Simulation summary

(11-20) surface of wurtzite (P63mc) ZnO, bare, lowest termination found; r²SCAN+rVV10 (remark: not checked against measurements); surface energy 1.35 J/m²
(110) surface of rutile (P42/mnm) GeO2, bare, lowest termination found; r²SCAN+rVV10 (remark: not checked against measurements); surface energy 1.46 J/m²
(110) surface of α-PbO2-type (Pbcn) TiO2, Δμ$_{H2O}$ = -1.5 eV relative to a free H2O molecule at 0 K, lowest-energy termination found; r²SCAN+rVV10 (remark: this method missed its lab check); surface energy 1.32 J/m²